Computed values

| compound | case | theory | remark | result |
|---|---|---|---|---|
| polar orthorhombic (space group No. 29) Hf$_{0.5}$Zr$_{0.5}$O$_{2}$ with Mg on 3.12% of cation sites, compensating V_O on 1.56% and uncompensated V_O on 1.56% of O sites | mechanically free, single SQS configuration Zr$_{16}$Hf$_{15}$MgO$_{62}$, uniform polarization flip, spacer layers turn polar and polar layers turn into spacers | HSE06 on r2SCAN+rVV10 geometries | - | calculated electronic band gap (at the transition state) 2.2 eV |
| rutile TiO2 with 2 Y for Ti and 1 W for Ti in 16 formula units | lowest arrangement found, stress-free, space group P1 | DD-PBE0 on r2SCAN+rVV10 geometries | not checked against measurements; the rutile cell can't hold a distortion that may lower it | calculated electronic band gap 3.2 eV |